HMe-amd adsorbed on Al/Ir-terminated IrAl(110), HMe-amd: N,N'-dimethylacetamidine / RPBE//rev-vdW-DF2 (remark: the same calculation in rev-vdW-DF2 missed its lab check) / adsorption energy (negative if bound) -0.07 eV / formation energy (against CH4(g), NH3(g) and H2(g)) 5.25 eV
indium zinc oxide (amorphous, 1 In per 3 Zn), O atom (bonded to 1 In and 3 Zn; 3.28 Å from the defect) at interstitial H (charge +1; as a hydroxyl; nearest metals Zn at 2.4 Å, Zn at 2.4 Å, Zn at 2.5 Å, Zn at 2.9 Å and Zn at 2.9 Å) / HSE06 on r2SCAN geometries (remark: such values missed their lab check; a learned potential made the glass; the sign means little, as η is near 1) / quadrupole coupling C_Q of ¹⁷O -3.17 MHz